Computed values

With r2SCAN, we obtain for cleavage through a sheet of Pt on Cu sites in the (111) plane of Cu in Fm-3m (4.52 Pt per nm² or 1 per 4 primitive cells of the plane, neutral cell, cut between atomic planes 2.06 Å apart) a rigid decohesion energy at an opening of 0.25 Å of 0.297 J m-2, a rigid decohesion energy at an opening of 0.45 Å of 0.726 J m-2, a rigid decohesion energy at an opening of 0.65 Å of 1.163 J m-2, a rigid decohesion energy at an opening of 0.9 Å of 1.641 J m-2, a rigid decohesion energy at an opening of 1.4 Å of 2.305 J m-2 and a rigid decohesion energy at an opening of 2.2 Å of 2.814 J m-2.